Computed values

We ran HSE on a neutral Cs interstitial in Cs2AsTe3 (P21/c) (24-atom cell) and found that its computed largest energy gap near the Fermi level is 1.074 eV and its computed energy gap between occupied and unoccupied states is 0.000 eV. Measurements on undoped Zn2SiO4 (willemite, R-3) find a band gap of 5.4 eV. When substitutional copper on the silicon site in zinc silicate phase II (sublattice concentration 1/4) is calculated with HSE, the computed largest energy gap near the Fermi level is 2.253 eV, the computed energy gap between occupied and unoccupied states is 1.539 eV, the total spin magnetic moment of the cell is 3 μB and the maximum local spin moment is 1.053 μB. We ran rVV10 on a neutral V-on-Al antisite in VAl2Cl8 (C2/c) (44-atom cell) and found that its computed largest energy gap near the Fermi level is 0.768 eV and its computed energy gap between occupied and unoccupied states is 0.768 eV. We ran HSE on a two-dimensional (2D) nanosheet of ordered MoS$_{0.5}$Te$_{1.5}$ and found that its computed largest energy gap near the Fermi level is 1.524 eV and its computed energy gap between occupied and unoccupied states is 1.524 eV. We ran r²SCAN+D3(BJ) on Cd substituting for Al (site 2 of 4) in GaAl4BP6 (P1) (1 in 8) and found that its computed largest energy gap near the Fermi level is 1.123 eV and its computed energy gap between occupied and unoccupied states is 0.000 eV. When Cd substituting for V in V2SiO5 (I41/amd) (1 in 8) is calculated with TPSSh, the computed largest energy gap near the Fermi level is 0.659 eV, the computed energy gap between occupied and unoccupied states is 0.659 eV, the total spin magnetic moment of the cell is 13 μB and the maximum local spin moment is 1.956 μB. When monoclinic Li$_{2}$PbSnS$_{2}$Se$_{2}$ (C2, No. 5) is calculated with HSE, the computed largest energy gap near the Fermi level is 2.574 eV and the computed energy gap between occupied and unoccupied states is 2.574 eV. We ran LDA on orthorhombic GaB$_{4}$P$_{5}$ (Imm2, No. 44) and found that its computed largest energy gap near the Fermi level is 0.302 eV and its computed energy gap between occupied and unoccupied states is 0.302 eV. When substitutional gallium on the germanium site (site 3 of 3) in tetragonal ordered Sn$_{0.125}$Ge$_{0.75}$Si$_{0.125}$ (I$\bar{4}$, No. 82) (sublattice concentration 1/24) is calculated with r²SCAN, the computed largest energy gap near the Fermi level is 0.243 eV and the computed energy gap between occupied and unoccupied states is 0.000 eV. We ran r²SCANh on tetragonal K$_{3}$PtH$_{5}$ (P4/mbm, No. 127) and found that its computed largest energy gap near the Fermi level is 4.141 eV and its computed energy gap between occupied and unoccupied states is 4.141 eV. When a neutral silicon monovacancy (next to 3 Ir and 1 Si) in cubic Ir$_{3}$Si$_{7}$ (Im$\bar{3}$m, No. 229) (40 atoms per supercell) is calculated with HSE, the computed largest energy gap near the Fermi level is 0.581 eV and the computed energy gap between occupied and unoccupied states is 0.000 eV. When triclinic ordered InAs$_{0.75}$Sb$_{0.25}$ (P1, No. 1) is calculated with B3LYP (remark: doubtful: the k-mesh, or the interpolation on it, may be too coarse), the computed largest energy gap near the Fermi level is 0.549 eV and the computed energy gap between occupied and unoccupied states is 0.549 eV. We ran HISS on rhombohedral Ti$_{4}$Pt$_{3}$NiGe$_{4}$ (R3m, No. 160) and found that its computed largest energy gap near the Fermi level is 1.274 eV and its computed energy gap between occupied and unoccupied states is 1.274 eV. We ran LDA on a neutral silicon-on-germanium antisite in tetragonal GeSi$_{2}$ (I4$_{1}$/amd, No. 141) (30 atoms per supercell) and found that its computed largest energy gap near the Fermi level is 0.411 eV and its computed energy gap between occupied and unoccupied states is 0.411 eV. When a neutral gold monovacancy in tetragonal KAuSe$_{2}$ (P4/mbm, No. 127) (32 atoms per supercell) is calculated with HSE, the computed largest energy gap near the Fermi level is 0.957 eV and the computed energy gap between occupied and unoccupied states is 0.000 eV. We ran GGA-PBEsol on orthorhombic Li$_{5}$NBr$_{2}$ (Immm, No. 71) and found that its computed largest energy gap near the Fermi level is 2.168 eV and its computed energy gap between occupied and unoccupied states is 2.168 eV.